formula; space group; theory; formation energy [eV/atom]
KICl2; P6_3/mmc, hexagonal; r2SCAN meta-GGA; -1.3